Simulation summary

Experimentally, MnB2 (P6/mmm) has a saturation moment per atom of 0.19 μB (per Mn atom, corrected for Mn3B4 impurity). manganese diboride (MnB2) [#55] was studied in r²SCAN, where its magnetization M equals 0.00 μB per atom.
NiSn(BO3)2 [#148] was studied in HSE06, where its calculated minimum direct band gap equals 5.47 eV.
CuBe2BS4 [#31] was studied in HSE06, where its calculated minimum direct band gap equals 3.85 eV.
aluminum oxyfluoride (AlOF) [#147] was studied in PBE, where its enthalpy of formation equals -3.17 eV atom⁻¹.
Within r²SCAN, Ba(CN)2 [#62] is found to have a ρ of 3.31 g/cm³, an energy relative to the most stable decomposition products of 298 meV/atom and an energy of cohesion of 5.82 eV atom⁻¹.
potassium tetrafluoromanganate(III) (KMnF4) [#148] was studied in r2SCAN+U, where its magnetization M equals 0.67 μB per atom.
Within r²SCAN, the NbReOs2 (0 1 0) surface [#63] is found to have a γ_surf of 2.62 J m⁻².
Ce2W9O27 [#10] was studied in r²SCAN (remark: the magnetic order is undecided), where its magnetization M equals 0.04 μB per atom.
Within r²SCAN, ThOs2O6 [#11] is found to have a maximum on-site magnetic moment of 0.38 μB, a μ_0M_s of 0.00 T and a magnetic energy difference ΔE = E_other − EFM (lowest-energy other order) of -12 meV per magnetic atom.
Within PBEsol+DMFT at 600 K with a fixed double counting, paramagnetic, Ni3Te2 [#11] is found to have an Eg (DMFT, paramagnetic) of 0.0 eV, a DFT+DMFT mass enhancement factor of 1.5, a linear specific-heat coefficient γ (DMFT, per f.u.) of 12.1 mJ/(mol K²), a largest instantaneous local magnetic moment along one axis from DMFT of 0.99 μB and a max. long-lived local moment mz (DMFT, PM phase) of 0.1 μB.
LiEuCl3 [#161] was studied in PBE0, where its PBE0 band gap equals 4.56 eV.
Within r²SCAN, LiAl(SO4)2 [P3] is found to have a volume per atom of 16.1 Å3/atom.
Within r²SCAN, Ti2SiP [#11] is found to have a magnetization M of 0.00 μB per atom.
NbMo2Co2B5 [Cmcm] was studied in r²SCAN, where its ρ equals 8.04 g/cm³, its energy relative to the most stable decomposition products equals 122 meV/atom, its energy of cohesion equals 6.20 eV atom⁻¹ and its density of states at the Fermi level equals 0.47 per eV per atom.
Within r2SCANh, LaGaTeO6 [#149] is found to have a calculated minimum direct band gap of 5.20 eV, a calculated Eg^SOC of 5.06 eV, a ρ of 6.01 g/cm³ and an energy relative to the most stable decomposition products of -32 meV/atom.
CoSiN2 [#33] was studied in r²SCAN, where its maximum on-site magnetic moment equals 2.28 μB, its μ_0M_s equals 0.00 T and its magnetic energy difference ΔE = E_other − EFM (lowest-energy other order) equals -116 meV per magnetic atom.